Compound  Symmetry  System  Method  Remark  Result
MnCoNi₂  Pmmm  -  SevenNet-0 (machine-learned potential)  not the ground state  min. optical phonon freq. at Γ (imag. as negative) 95.96 1/cm
WSeTe  P6₃mc  two-dimensional crystal, 2 monolayers  PBE+D3(BJ)  -  energy of cleavage 0.7 J/m²
W2AuAl5  P4/mmm  -  RPBE  -  average DOS within approximately ±0.4 eV of the Fermi level 0.278 states/eV per atom
ZrTiSn₂Se₈  P2/m  -  PBE+D3(BJ)  -  length of lattice vector a 5.918 angstrom; unit-cell edge length b 3.718 angstrom; lattice constant c 13.26 angstrom; theoretical density 5.741 g/cm^3; mean NN distance 2.646 angstrom; β (conventional cell) 91.22 deg
Ni2B  I4/mcm  (101) surface, 8.1 Å film  DFT-LDA  -  electron work function 5.1 eV
chalcopyrite CuAlSe₂  -  (110)-oriented surface, t_film = 6.0 Å  DFT (PBE)  -  IP 5.5 eV
ZrN  P6₃/mmc  Oᵢ[0] defect, in the zirconium-rich limit, using a cell of 36 atoms  DFT (PBE)  -  formation energy E_f -0.6 eV
Ga₂Al₂BP₅  Cm  Vac_P[0] defect (next to 3 B and 1 Ga), 30-site supercell  DFT (PBE)  -  average displacement of first-nearest-neighbor atoms away from the defect site 0.432 angstrom; displacement d_max of the most displaced host atom 0.661 angstrom